Computed values

Crystal & Symmetry & Method & Remark & Result & measured \\
\hline
hexagonal NaCaHoH$_6$ & P-6, No. 174 & DFT-r2SCAN & 4f moments left out & magnetic moment per atom 0.0 μB per atom & - \\
tetragonal NaAlC & P4/nmm, No. 129 & DFT-r2SCAN & - & weighted surface energy γ̄ (Wulff shape) 0.72 J m-2; relative area of the most exposed facet family in the Wulff construction 49 %; Wulff shape flatness 2.71; equilibrium crystal shape (ECS) elongation 1; equilibrium crystal shape (ECS) sphericity Ψ 0.78; formation energy at a particle size of 5 nm 0.149 eV atom⁻¹ & - \\
orthorhombic Cs$_2$Te & Pnma, No. 62 & r²SCAN+rVV10 & - & crystallographic density D$_x$ 4.49 g/cc; energy relative to competing phases -163 meV/atom; atomization energy per atom 2.61 eV atom⁻¹ & density = 4.3 g/cm³ (pycnometric) \\
Al$_4$AsSb$_3$ with a dopant density of 2.2 × 10¹⁶ cm⁻³ over a thickness of 1.4 µm & - & VASP (mBJ) & an upper limit & log₁₀ J$_{tun}$ at breakdown -20 A/cm² & - \\
tetragonal Ca$_2$HfTiSb$_2$ & P-4m2, No. 115 & DFT-r2SCAN & - & magnetic moment per atom 0.0 μB per atom & - \\
farringtonite Mg3(PO4)2 & P21/c & DFT-HSE06 & - & calculated band gap E$_g$ 7.2 eV & - \\
orthorhombic GaRhCl$_6$ & Fdd2, No. 43 & DFT-r2SCAN & - & electronic contribution to the dielectric constant from r2SCAN 4.01 & - \\
silicon (dopant: boron, concentration: 10^18.7 atoms/cm³, growth temperature: 900 °C) & - & VASP (PBEsol) & in holes, at the solubility limit & log₁₀(doping limit/cm⁻³) 19.70 & - \\